| Formula | Space group | Functional | Magnetic moment [μB/atom] |
|---|---|---|---|
| Ba2GaMnO5 | Ima2 | DFT (r2SCAN) | 0.4 |
| spinel MnO4Ti2 | - | DFT-PBEsol | 0.5 |